Calculated properties

- monoclinic ZrO2 (space group No. 14), vacancy–F defect pair (Va_O–F_O), ground-state configuration along the migration path: DFT-PBEsol (remark: a rival form or path lies close; not checked against measurements) lowest principal value of the elastic dipole (positive if it expands the crystal) (charge +1, Fermi level at the valence band top) -4.8 eV, middle principal value of the elastic dipole (positive if it expands the crystal) (charge +1, Fermi level at the valence band top) -1.7 eV, highest principal value of the elastic dipole (positive if it expands the crystal) (charge +1, Fermi level at the valence band top) 1.8 eV
- wurtzite AlN, O–Hf defect pair (O_N–Hf_Al), charge state 0: DFT-r2SCAN (remark: such values missed their lab check, which had only other elements) initial-state Al 2p binding-energy shift from the perfect crystal (mean over 2 atoms 2.2 Å from the defect's centre) 0.28 eV, initial-state Al 2p binding-energy shift from the perfect crystal (one atom 2.4 Å from the defect's centre) -0.58 eV, initial-state Al 2p binding-energy shift from the perfect crystal (one atom 2.6 Å from the defect's centre) 0.07 eV, initial-state Al 2p binding-energy shift from the perfect crystal (mean over 2 atoms 3.7 Å from the defect's centre) 0.08 eV
- amorphous In-Ga-Zn oxide (In:Ga:Zn = 2:1:2), O atom (neighbours Zn at 1.92 Å (which has 4 O), Zn at 2.00 Å (4 O), In at 2.09 Å (5 O), Zn at 2.50 Å (4 O); 3.13 Å from the defect) at interstitial H (charge -1; as H on metal; nearest metals Zn at 1.6 Å, Ga at 2.9 Å, In at 3.0 Å, Zn at 3.0 Å and In at 3.5 Å): LAK ΔSCF on r2SCAN geometries (remark: not checked against measurements; a learned potential made the glass; usually not the lowest form at this charge; without the cell's charged background, about 0.2 eV higher per unit of positive charge) core-level O 1s binding-energy shift (relative to its element's mean in the defect-free film) -0.28 eV
- monoclinic HfO2, F–Ca defect pair (F_i–Ca_Hf), spin magnetic moments of 1 and 0 μB in charge states -2 and -3, respectively, metastable in charge state -2: HISS (remark: one charge is never the lowest (negative U); such values missed their lab check) emission width at 0 K (electron capture at charge -2) 0.64 eV